Calculated properties

Mg₃HfZrTiN₆ (space group C2, no. 5) | optPBE-vdW | average volume per atom: 11.0 Å³ per atom
KTlI2 (space group R3m), on the lattice of RbTlI2 | r2SCAN meta-GGA (remark: without LO-TO splitting) | highest phonon wavenumber at q = 0 (without LO–TO splitting): 98 cm^-1
Pd₂CuSn (space group I4/mmm, no. 139), -4.5% (010) biaxial strain | MACE-MPA-0 (machine-learned potential) (remark: without LO-TO splitting) | highest phonon wavenumber at q = 0 (without LO–TO splitting): 187 cm^-1
dicobalt carbide (space group Pnnm, no. 58), -2.25% (001) biaxial strain | PET-OMat-S (machine-learned potential) | lowest q = 0 optical phonon frequency ν_opt (minus sign if imaginary): 147.4 cm^-1
Li₂CdGeSe₂Te₂ (space group Fmm2, no. 42), +1% (010) biaxial strain | TASK | calculated band-gap energy: 1.47 eV
CdGa₂SiN₄ (space group I4̄2m, no. 121), at a pressure of 10 GPa | DFT (PBEsol) (remark: without LO-TO splitting) | highest phonon wavenumber at q = 0 (without LO–TO splitting): 866 cm^-1
NaLi₂Zr₃Rh₃Sn₃ (space group Imm2, no. 44) | DFT-LDA | calculated band-gap energy: 1.30 eV
Ag₃AlGa₂O₆ (space group C2/m, no. 12), -1% uniaxial deformation along [001] | CHGNet 0.3.0 (machine-learned potential) | strain energy per atom: 0.465 meV atom⁻¹ | uniaxial stress σ (positive in tension): -1.240 GPa
AgInSnSe₄ (space group I4̄, no. 82) | r2SCAN meta-GGA | Γ-point frequency of the computational cell's topmost phonon branch: 233.5 cm^-1
Pt₃Cu (space group I4/mmm, no. 139) | EAM (force field) | average volume per atom: 13.9 Å³ per atom
Li₂TlAs (space group Fm3̄m, no. 225) | r2SCAN meta-GGA | enthalpy of formation: -0.48 eV atom⁻¹
TiRhPt (space group P63/mmc) | DFT (PBEsol) | resistivity ρ at 300 K: 43.1 μΩ-cm
HfZr3Nb2N6 (space group P-6m2) | SCAN+rVV10 | average volume per atom: 11.4 Å³ per atom
NiCuAl₂ (space group R3m, no. 160) | DFT-LDA | average DOS within approximately ±0.2 eV of the Fermi level: 0.429 states/eV per atom | mean Fermi velocity ⟨v_F⟩: 5.225 10⁵ m/s
TiWIr6 (space group P4/mmm) | r2SCAN meta-GGA | ρ_ph(300 K) in the ab plane: 8.764 μΩ-cm | c-axis electron-phonon resistivity at room temperature: 9.120 μΩ-cm | total EPC strength λ: 0.229 | average distance an electron travels between collisions at room temperature: 17.47 nm
MgZnSn2O6 (space group Imm2) | r2SCAN meta-GGA | Γ-point frequency of the computational cell's topmost phonon branch: 755.0 cm^-1 | ΔE_mix vs. Amm2 ZnSnO₃ and Amm2 MgSnO₃: 0.824 meV atom⁻¹
MgZrBi (space group P4/nmm, no. 129) | r2SCAN meta-GGA | average DOS within approximately ±0.4 eV of the Fermi level: 0.412 states/eV per atom
scandium niobate (space group C2/m, no. 12) | SevenNet-l3i5 (machine-learned potential) | average volume per atom: 14.2 Å³ per atom
Li₃Ti₃Ir₃SnSi₂ (space group Imm2, no. 44), +0.75% (100) biaxial strain | r²SCAN+D3(BJ)-ATM+SOC | average volume per atom: 13.9 Å³ per atom
MgTiO3 (space group Pm-3m) | HSE06 hybrid DFT | calculated band-gap energy: 3.09 eV; vs lab value: MgTiO3 (R-3): band gap 3.7 eV (298 K)
Ti₂MnIr₂CuGa₂ (space group P4̄m2, no. 115) | MACE-MPA-0 (machine-learned potential) (remark: without LO-TO splitting) | highest phonon wavenumber at q = 0 (without LO–TO splitting): 250 cm^-1
Zr4Mo4Al3Ga (space group Amm2), +2.4% biaxial strain in the (001) plane | PET-OMat-S (machine-learned potential) | average volume per atom: 18.9 Å³ per atom
SrCaAg₂P₂ (space group P3̄m1, no. 164) | DFT (PBEsol) (remark: without LO-TO splitting) | highest phonon wavenumber at q = 0 (without LO–TO splitting): 265 cm^-1
R-niobium pentoxide, +1% uniaxial deformation along [010] | r2SCAN meta-GGA | static ε_r: 23.3; vs lab value: unstrained Nb2O5 (amorphous): static permittivity 40
Fr₄Br₃I (space group Cmmm, no. 65) | r2SCAN meta-GGA | lowest q = 0 optical phonon frequency ν_opt (minus sign if imaginary): 16.93 cm^-1 | average high-frequency dielectric constant: 2.569 | direction-averaged n(0): 1.603
TiIrRuAl₆ (space group P4mm, no. 99) | DFT (PBEsol) | average DOS within approximately ±0.2 eV of the Fermi level: 0.515 states/eV per atom | polycrystalline shear modulus in the Voigt-Reuss-Hill approximation: 54.65 GPa | VRH Young's modulus: 142.2 GPa | second-order elastic constant C11: 231.6 GPa | second-order elastic constant C12: 3.22 GPa | second-order elastic constant C13: 97.50 GPa
KAg₂PO₄ (space group I4̄2m, no. 121) | DFT-LDA (remark: doubtful: it includes the strain energy of another functional's geometry) | enthalpy of formation: -1.67 eV atom⁻¹
CaCu2Se2 (space group P-3m1) | HSEsol | average volume per atom: 19.2 Å³ per atom
MgPt₂Ga (space group I4/mmm, no. 139) | DFT (PBEsol) | elastic Debye temperature θ_D: 289.5 K
Hf₃VAl₂C₂ (space group P3m1, no. 156) | OFR2 | calculated band-gap energy: 0.00 eV
Mg₄SnTe₅ (space group Immm, no. 71) | Hartree-Fock | calculated band-gap energy: 4.74 eV
AuBiW₂O₈ (space group P1̄, no. 2) | rVV10 (remark: doubtful: it includes the strain energy of another functional's geometry) | enthalpy of formation: -1.81 eV atom⁻¹